Task: estimate the DFT-PBEsol result for Au2PbPSb (space group No. 38) (+3.6% uniaxial strain along [010], other dimensions held).
Answer: density of states N(E) averaged over approximately EF ± 0.2 eV 0.364 states/eV per atom, strain energy 7.281 meV per atom and uniaxial normal stress (compression negative) 2.422 GPa

Task: estimate the DFT-r2SCAN result for VWN2 (space group No. 25).
Answer: density of states N(E) averaged over approximately EF ± 0.2 eV 0.467 states/eV per atom and avg. Fermi velocity vF 3.943 10⁵ m/s